Simulation summary

[r2SCAN+rVV10] Ce-doped layered hexagonal Zn0.67Mg0.33O with charge-compensating cation vacancies (Ce on 4.17%, vacancies on 4.17% of cation sites), layers held flat, stress-free, one quasi-random Zn28Mg16Ce2O48 cell: mean Zn charge state from Bader partitioning, positive for electron loss = 1.30 e, mean Mg charge state from Bader partitioning, positive for electron loss = 1.74 e, mean Ce charge state from Bader partitioning, positive for electron loss = 2.29 e, mean O charge state from Bader partitioning, positive for electron loss = -1.43 e